## CaCd<sub>3</sub>F<sub>8</sub> (Pm-3m, #221)
HSE06 results
alloy formation enthalpy from the Fm-3m parent compounds CaF<sub>2</sub> and CdF<sub>2</sub>: 0.972 meV atom⁻¹